Formula; Space group; Case; Method; Remark; Defect formation energy [eV]
Ti-Pd-Zn compound Ti4Pd4Zn; I4/mmm, tetragonal; Zn_Ti[0] defect, 27-atom cell, from the pure elements; optB88-vdW; doubtful: it includes the strain energy of another functional's geometry; 0.03
Pb4SeTe3; C2/m; neutral Pb vacancy (site 2 of 5), 48-atom cell, from the pure elements; PET-MAD-S 1.6 (machine-learned potential); -; 0.77
tetragonal Heusler FeRh2Sn; -; Fe_Sn[0] defect, 32-atom cell, from the pure elements; MS-B86bl; doubtful: it includes the strain energy of another functional's geometry; 1.27
W-Pd-Zn compound WPd6Zn; P4/mmm, tetragonal; V_Pd[0] defect (next to 8 Pd, 2 W and 2 Zn), 32-atom cell, from the pure elements; BLYP; doubtful: it includes the strain energy of another functional's geometry; 0.88
Mo-Pt-Ag compound Mo6PtAg; Pm-3, cubic; V_Pt[0] defect, 32-atom cell, from the pure elements; hybrid DFT (HSE06); doubtful: it includes the strain energy of another functional's geometry; 4.04
Hf-Ti-Rh compound Hf2Ti3Rh; R-3m, rhombohedral; V_Ti[0] defect, 24-atom cell, from the pure elements; WC; doubtful: it includes the strain energy of another functional's geometry; 2.49
Rb4HCl2Br; P2/m, monoclinic; V_Cl[0] defect (site 1 of 2), 32-atom cell, from the pure elements; r2SCAN+D3(BJ)-ATM; -; 4.92
CuInGa4O8 (copper indium gallium oxide); F-43m, cubic; Cu_Ga[0] defect, 28-atom cell, from the pure elements; DFT-PBEsol; -; 2.88
LiSc2NbN4; Fmm2; neutral N vacancy (next to 2 Li, 2 Nb and 2 Sc), 32-atom cell, from the pure elements; r2SCAN+D3(BJ)-ATM; -; 2.80
Zr4N; Pm-3m; neutral Zr vacancy (12-fold site), 40-atom cell, N-rich; r2SCAN+SOC; doubtful; 1.30
Mg-Sc-Au compound MgScAu2; P63/mmc, hexagonal; Mg_Sc[0] defect, 32-atom cell, from the pure elements; hybrid DFT (HSE06); doubtful: it includes the strain energy of another functional's geometry; 0.90
SnMoTe4 (tin molybdenum telluride); P-6m2, hexagonal; Sn_Te[0] defect (next to 3 Sn), 24-atom cell, from the pure elements; PET-MAD-S 1.6 (machine-learned potential); doubtful: it includes the strain energy of another functional's geometry; -0.10
ZrPt2S2Te4; P3m1; neutral Te-on-Zr antisite, 36-atom cell, from the pure elements; vdW-DF2; doubtful: it includes the strain energy of another functional's geometry; 4.59
InGa7TeSe7; P1, triclinic; V_Se[0] defect (site 5 of 7), 32-atom cell, from the pure elements; vdW-DF-cx; doubtful: it includes the strain energy of another functional's geometry; 2.97
europium hexaboride; Pm-3m, cubic; V_Eu[0] defect, 28-atom cell, Eu-rich; SevenNet-0 (machine-learned potential); -; 4.17
KLiMgO2 (potassium lithium magnesium oxide); C2/m, monoclinic; V_O[0] defect (5-fold site), 30-atom cell, from the pure elements; DFT (r2SCAN); -; 6.84
LaNiO6At; P312, trigonal; O_i[0] defect, 27-atom cell, from the pure elements; DFT-PBEsol; doubtful: the cell isn't fully relaxed; 1.39
Hf2FePdCu2Al2; Pmm2; neutral Cu-on-Hf antisite, 32-atom cell, from the pure elements; DFT-PBEsol; -; 1.47
BaCo2P2O8; R-3, rhombohedral; V_O[0] defect (4-fold site), 52-atom cell, from the pure elements; DFT (r2SCAN); doubtful; 3.87
YMo6Se8 (yttrium molybdenum selenide); R-3, rhombohedral; V_Mo[0] defect, 30-atom cell, from the pure elements; DFT (r2SCAN); -; 2.26
AgNiTe2 (silver nickel telluride); R-3m, rhombohedral; O_i[0] defect, 28-atom cell, from the pure elements; DFT (r2SCAN); -; -0.82
Hf6PdIn2; P-62m; neutral In vacancy, 27-atom cell, from the pure elements; vdW-DF3-opt2; doubtful: it includes the strain energy of another functional's geometry; 2.53
Cd5B3O9F; Cm; neutral Cd vacancy (next to 6 O), 36-atom cell, from the pure elements; MACE-MPA-0 (machine-learned potential); -; 3.69
wurtz-stannite AgCd2GaSe4; -; V_Se[0] defect (site 2 of 3), 32-atom cell, from the pure elements; DFT (r2SCAN); -; 2.69